crystal & case & functional & remark & result \\
\hline
a-SiO$_{2}$ (4.1 F/nm²) & etch step (*O)3SiF + HF(g) + H2O(g) → (*O)2SiF2 + *OH + H2O(g) (HF breaking the Si-O back bond, with H2O as the proton's relay), at the silicon atom that originally has one 1.56 Å Si-F bond and 1.61, 1.62 and 1.64 Å Si-O bonds, losing the 1.64 Å bond, 1.45 nm² per cell & transition-state theory on HSE06-D3(BJ)//r²SCAN+rVV10 with a ωB97M-V cluster correction & r2SCAN+rVV10 missed its lab check on barriers; one patch of a glass that a learned potential made; one site of one small amorphous model; the surface is metastable, as it has a lower form & log₁₀ of the surface reaction rate constant k (s⁻¹) from the adsorbed state at 25 °C -3.8; log₁₀ of the surface reaction rate constant k (s⁻¹) from the adsorbed state at 250 °C 2.6; log₁₀ of the surface reaction rate constant k (s⁻¹) from the adsorbed state at 600 °C 6.0 \\
H/Ge(100)-(2×1) with H-Ge-Ge-H dimers & etch step (*Ge)GeF3 → *GeF + GeF2(g) (GeF2 leaving; once the site has reacted with 2 HF), 1.28 nm² supercell & transition-state theory on r²SCAN+rVV10 & this method missed its lab check on barriers; the products lie above the transition state & log₁₀[k(25 °C)/s⁻¹] for the barrier-crossing step -3.8; log₁₀[k(250 °C)/s⁻¹] for the barrier-crossing step 3.7; log₁₀[k(600 °C)/s⁻¹] for the barrier-crossing step 7.6 \\
amorphous Si3N4 with 4.3 NH2 and 4.3 NH per nm² & etch step (*N)3Si(NH2) + HF(g) → (*N)2SiF(NH2) + *NH (HF breaking the Si-N back bond), at the Si that starts bonded to N at 1.73, N at 1.73, N at 1.79 and N at 1.79 Å, whose 1.79 Å bond breaks, 1.16 nm² cell & transition-state theory on HSE06-D3(BJ)//r²SCAN+rVV10 & r2SCAN+rVV10 missed its lab check on barriers; a higher saddle may lie on the way; its edge-sharing tetrahedra may be unusually reactive; one patch of a glass that a learned potential made; one site of one small amorphous model; the surface is metastable, as it has a lower form & log₁₀ of the surface reaction rate constant k (s⁻¹) from the adsorbed state at 25 °C -5.6; log₁₀ of the surface reaction rate constant k (s⁻¹) from the adsorbed state at 250 °C 1.9; log₁₀ of the surface reaction rate constant k (s⁻¹) from the adsorbed state at 600 °C 5.9 \\
hydroxylated α-phase Al$_{2}$O$_{3}$(0001) at 15.3 bridging OH per nm² & reaction O-H* + SiMe2(OMe)2 → O-SiMe2(OMe)* + MeOH (first ligand exchange), 1.37 nm² surface cell & transition-state theory on rev-vdW-DF2//r²SCAN+rVV10 & r2SCAN+rVV10 missed its lab check on barriers; a higher saddle may lie on the way & log10 k for the surface reaction of the adsorbed reactant (k in s⁻¹, 100 °C) -2.1; log10 k for the surface reaction of the adsorbed reactant (k in s⁻¹, 200 °C) 1.1; log10 k for the surface reaction of the adsorbed reactant (k in s⁻¹, 300 °C) 3.1; log10 k for the surface reaction of the adsorbed reactant (k in s⁻¹, 400 °C) 4.6 \\
Si$_{0.5}$Ge$_{0.5}$(100)-(2×1):H (one H per dimer atom) & etch step (*Ge)(*Si)Ge(OH)2 + H2O(g) + H2O(g) → (*Ge)Ge(OH)3 + *SiH + H2O(g) (H2O breaking the Ge-Si back bond, with a second H2O as the proton's relay; once the site has reacted with 1 H2O), Ge with initial-state bonds to O at 1.79 and 1.80 Å, to Si at 2.40 Å and to Ge at 2.44 Å, 2.40 Å bond cleaving, in a 1.22 nm² cell & transition-state theory on HSE06-D3(BJ)//r²SCAN+rVV10 & r2SCAN+rVV10 missed its lab check on barriers; a lower path may exist; one random arrangement of the alloy & log₁₀ of the surface reaction rate constant k (s⁻¹) from the adsorbed state at 25 °C -26.1; log₁₀ of the surface reaction rate constant k (s⁻¹) from the adsorbed state at 250 °C -10.0; log₁₀ of the surface reaction rate constant k (s⁻¹) from the adsorbed state at 600 °C -1.5 \\